Simulation summary

an SnS-type monolayer of PbGeSSe (Ge and S above, Pb and Se below), uniform polarization reversal at fixed lattice, s is the path length over all atoms | r²SCAN+rVV10 (remark: not checked against measurements) | polar displacement of the metals along the armchair axis at s = 0.17 Å: 0.42 Å | polar displacement of the metals along the armchair axis at s = 0.32 Å: 0.32 Å | polar displacement of the metals along the armchair axis at s = 0.48 Å: 0.21 Å | polar displacement of the metals along the armchair axis at s = 0.62 Å: 0.12 Å | polar displacement of the metals along the armchair axis at s = 0.77 Å: -0.01 Å | polar displacement of the metals along the armchair axis at s = 0.98 Å: -0.17 Å